DFT results

crystal	space group	system	theory	remark	E_f [eV atom⁻¹]	observed
Ge3 Pd5 Pt1	#38	-	DFT-PBEsol	doubtful: it includes the strain energy of another functional's geometry	-0.6	-
1T-TiSe2	-	-	DFT-PBEsol	doubtful: it includes the strain energy of another functional's geometry	-1.1	-
TiRu2Cu	P4/mmm	-	SevenNet-l3i5 (machine-learned potential)	-	-0.3	-
ordered GaAl0.5In0.5O3	#8	-	PBE+D3	doubtful: it includes the strain energy of another functional's geometry	-2.1	-
ordered Sn0.125Ge0.875Se0.625Te0.125S0.25	#6	-	rev-vdW-DF2	-	-0.3	-
SrTa3C6	R3m	-	DFT-PBE	-	0.1	-
Nb1 Si6 V2	#21	-	AM05	doubtful: it includes the strain energy of another functional's geometry	-0.6	-
Mo1 Nb1 Re1 S6	#8	isolated sheet, 1 layer	PET-MAD-S 1.6+D3(BJ) (machine-learned potential)	-	-0.9	-
Mo1 P1	#187	-	PET-OMAD-S (machine-learned potential)	-	-0.8	-
Cd3SSeTe	P3m1	-	DFT (LDA)	doubtful: it includes the strain energy of another functional's geometry	-0.4	-
Ge2 Si4 W3	#42	-	optB86b-vdW	doubtful: it includes the strain energy of another functional's geometry	-0.2	-
O2 Sn1	#180	-	SevenNet-0 (machine-learned potential)	-	-1.3	O2 Sn1 (tetragonal, P42/mnm): formation enthalpy -580.7 kJ/mol (298 K)